At the HSE12 level, tetragonal CaCdO$_2$ in P4/mmm (remark: without LO-TO splitting) shows an ω$_{max}$(Γ) of 421 cm^-1.